DFT (PBEsol) run on OH-terminated α-cristobalite SiO₂(101) with 4.9 single Si-OH groups per nm², band of the Si-O stretch of O bonded to Ru and Si (one mode per cell) at the reacting site before the step O-Ru(C5H5)* + H2O + H2O → O-Ru(OH)* + CpH + H2O (earlier: RuCp2 binds at O-H and loses Cp as CpH), slab model with a cell area of 1.6 nm² finished: mean length of the stretching bonds = 1.605 Å
DFT (PBEsol) run on hydroxylated monoclinic HfO₂(1̄11) slab carrying 2.3 bridging and 2.3 terminal OH groups per square nanometer, band of the O-H stretch of OH bonded to two Hf (one mode per cell) at the reacting site before the step O-MoF5* + H2O → O-MoF4(OH)* + HF (earlier: MoF6 binds at O-H and loses F as HF), slab model with a cell area of 1.3 nm² (remark: other bonds also changed, which the equation doesn't show) finished: mean length of the stretching bonds = 0.970 Å
rev-vdW-DF2 run on bare Ru(0001), band of the C-C stretch of CH bonded to two C and Ru (mixed with the bend of CH bonded to two C and Ru; the highest in wavenumber of 4 such; one mode per cell) at the reacting site after the step C5H5* → C5H4* + H* (earlier: Cp is adsorbed alone), 1.0 nm² cell (remark: the product may have lower forms) finished: mean length of the stretching bonds = 1.425 Å